First-principles data

Formula & Case & Method & Remark & Calculated thin-slab bandgap (before the etch step, surface states included) [eV] & E$_{HOMO}$ − E$_{vac}$ of the slab before reaction [eV] & Lowest unoccupied level of the slab relative to the vacuum level before reaction [eV] & Calculated thin-slab band gap including surface states at the transition state [eV] & Calculated E$_{gap}$ (thin slab, incl. surface states, products adsorbed) [eV] \\
\hline
Si(110), with one H on each top Si atom & etch step (*Si)(*SiH)2Si(OCH3) + HF(g) → (*Si)(*SiH)SiF(OCH3) + *SiH2 (HF breaking the Si-Si chain bond), 1.25 nm² cell & HSE06-D3(BJ)//r2SCAN+rVV10 & its k-points omit Γ, so the gap may be too wide & 2.52 & -5.30 & -2.78 & 2.48 & 2.49 \\